## CuInSnTe₂Se₂ in No. 1
revM06 results
remark: doubtful: it includes the strain energy of another functional's geometry
CuInSnTe₄–CuInSnSe₄ mixing energy (I4̄ endmembers as reference): 9.712 meV per atom